Calculated properties

With r²SCAN, we obtain for Sb2B3N3Te3 in P321 a magnetic moment of 0.00 μB per atom.
With PBEsol, we obtain for Pd6NiTe in Fm-3m (remark: the magnetic order is undecided) a magnetic moment of 0.10 μB per atom.
Calculations on Bi2GeS5 in C2/m with r²SCAN+rVV10 yield a magnetic moment of 0.00 μB per atom.
Calculations on Cd19Hg20Au8Pd14S14 in P-4m2 with r²SCAN+rVV10 yield a magnetic moment of 0.00 μB per atom.
With r²SCAN+rVV10, we obtain for MoSnO5 in Pbcn a magnetic moment of 0.00 μB per atom.
With HSE06+D3, we obtain for Ni2CuBiO6 in Cmmm a magnetic moment of 0.00 μB per atom.
With r²SCAN, we obtain for ScGeBO5 in Cmme a magnetic moment of 0.00 μB per atom.
With r²SCAN+rVV10, we obtain for ScCsGeSe4 in I-4 a magnetic moment of 0.00 μB per atom.